When In8Al2P8BiSb (space group Pm) (-1% biaxial strain in the (010) plane) is calculated with hybrid DFT (HSE06), the theoretical lowest direct band-gap energy E$_{dir}$ is 0.602 eV.
When Cs$_2$Cu$_2$CrTe$_4$ (space group C2/m) is calculated with PET-OMat-S (machine-learned potential), the formation energy per atom is -0.48 eV/atom.
We ran DFT-PBEsol on Zr4NbN5 (space group R-3m) and found that its DOS within ~0.2 eV of E$_F$ is 0.323 states/eV per atom.
We ran hybrid DFT (HSE06) on Rb$_2$KHg$_3$Bi$_2$ (space group R$\bar{3}$m) and found that its theoretical bandgap energy is 0.00 eV.